Calculated properties

With r2SCAN+U with independent particles and r2SCAN+U's gap, at long wavelengths, we obtain for CuGdKO3 [Immm] a long-wave birefringence by independent particles of 0.242 and a long-wave refractive index by independent particles of 2.13. Calculations on Bi8Se3 [R-3m] with r2SCAN+rVV10 yield a bulk modulus of 37 GPa. Calculations on Bi4Rb2Se7 [P21/m] with r2SCAN+rVV10 with the gap of HSE06, with independent particles yield a film's extinction coefficient k at 193 nm of 1.24 and a film's refractive index n at 193 nm of 0.86. With r2SCAN+U with independent particles and r2SCAN+U's gap, at long wavelengths, we obtain for Fe9O10 [P-1] a long-wave birefringence by independent particles of 0.241 and a long-wave refractive index by independent particles of 2.40. Calculations on Mo3Pt2N [P4132] with r2SCAN, from the optical spectrum yield a plasma energy of the free electrons of 1.22 eV. Calculations on stibnite antimony trisulfide with TASK yield a theoretical excess of the least direct gap over the band gap in TASK of 0.13 eV. Calculations on a bismuth oxide(101) slab [P-421c] with DFT (r2SCAN) yield an ionization energy of 5.0 eV. Calculations on Au2CuSbTe4 [I-42m] (element: Te) with r2SCAN+rVV10, harmonic yield a root-mean-square displacement of Te along one axis at 298 K by r2SCAN of 0.143 Å. With AMSET without the carriers' screening of phonons (r2SCAN's bands fitted to HSE06's, with spin-orbit coupling), we obtain for zinc sulfide [P6222] a mobility of electrons at 600 K by AMSET of 74 cm²/(V s), a peak power factor with electrons at 600 K by AMSET of 3.6 μW/(cm K²), a Seebeck coefficient with 10¹⁹ electrons per cm³ at 600 K by AMSET of -180 μV/K, a peak figure of merit with electrons at 600 K for an assumed lattice of 0.18, a mobility of electrons at 600 K by AMSET along the second-best axis of 75 cm²/(V s) and a rate at which polar phonons scatter electrons in the pure crystal at 600 K of 119.7 per ps. With DFT (r2SCAN), we obtain for ordered GaSb0.125As0.875 [F-43m] a lattice thermal conductivity in its best direction at 300 K by the Boltzmann equation in r2SCAN of 27.86 W/(m K). Calculations on Ba2Sn3O8 [C2/m] with r2SCAN0 yield a magnetic moment of 0.0 μB per atom. With the bands' velocities (r2SCAN, with PBEsol's spin-orbit correction), we obtain for HfZrIr2 [Cmcm] a plasma energy in r2SCAN, with any correction for spin-orbit coupling of 3.98 eV. Calculations on zinc-blende magnesium oxide with DFT (r2SCAN) yield an electronic permittivity by r2SCAN of 2.85. Experimentally, MgO (NaCl type, Fm-3m) has an electronic permittivity of 2.95 (infrared reflectivity oscillator fit). Calculations on an ErNi2Si2(112) slab [I4/mmm] (no spin) with DFT (r2SCAN) yield a work function of 4.4 eV. With DFT (r2SCAN), we obtain for epsilon-cobalt [P4132] a density of 8.97 g/cm³, an energy above competing phases of 60 meV/atom, a cohesive energy of 4.67 eV/atom and a states at Fermi level of 0.71 per eV per atom. In experiments on Co (P63/mmc), the cohesive energy is 101.6 kcal/mol. In experiments on Co (α, hcp, P63/mmc), the density is 8.9 g/cm³ (293 K). With DFT (r2SCAN), we obtain for L12 MnZn3 a bulk modulus of 95 GPa.